First-principles data

HSE06-D3(BJ)//r²SCAN+rVV10 with a ωB97M-V cluster correction predicts that the etch step (*O)2SiF2 + Cl2(g) → (*O)SiClF2 + *OCl (Cl2 breaking the Si-O back bond; once the site has reacted with 1 HF) on a-SiO2 surface with OH coverage of 4.1 nm⁻² (reacting Si: initial d(Si-F) = 1.57, 1.58 Å, d(Si-O) = 1.61, 1.61 Å, 1.61 Å bond broken, 1.45 nm² supercell) (remark: r2SCAN+rVV10 missed its lab check on barriers; a lower path may exist; one patch of a glass that a learned potential made; one site of one small amorphous model; the surface is metastable, as it has a lower form) has an activation energy from the adsorbed state of 3.48 eV, an E_TS (relative to separated reactants) of 3.14 eV, a reverse barrier of 2.19 eV and an overall reaction barrier, taken as the greatest climb from any state to one after it of 3.48 eV. DFT (r2SCAN) gives an O atom (bonded to 2 In and 1 Ga at 1.85 to 2.12 Å) in low-density non-crystalline InGaZnO4 (mass density 5.53 g/cm³) (quenched sample no. 1, free of defects) (remark: such values missed their lab check; a learned potential made the glass) a ¹⁷O NMR quadrupolar coupling parameter C_Q of 6.46 MHz and an electric field gradient asymmetry parameter of 0.07.